Crystal & Space group & Case & Method & Remark & Result & lab value \\
\hline
Pt₂S₃Se & P3m1 & under 1 GPa & PBE+D3(BJ) & - & volume 18.7 Å³/atom & - \\
Ru₃Ni & Pmmm & - & GGA-PBEsol & - & volume 12.7 Å³/atom & - \\
zinc-blende molybdenum mononitride & - & - & rSCAN & doubtful: it includes the strain energy of another functional's geometry & energy of formation -0.17 eV/atom & MoN (phase not stated): formation enthalpy -17 kcal/mol, or -0.369 eV/atom \\
GaAlPAs & Pmm2 & uniaxial strain ε = -1.6% along [010] & GGA-PBEsol & - & longest distance from P to its first shell of neighbours 2.378 Å; mean transverse strain 0.393 % & - \\